Calculated properties

| Crystal | Symmetry | Functional | Remark | Top optical phonon [cm⁻¹] |
|---|---|---|---|---|
| trigonal Au3Mg2Sb | #164 | PET-MAD-S 1.6 (machine-learned potential) | without LO-TO splitting | 251 |
| monoclinic BiSbTe2Cl2 | #6 | r²SCAN+D3(BJ) | without LO-TO splitting | 189 |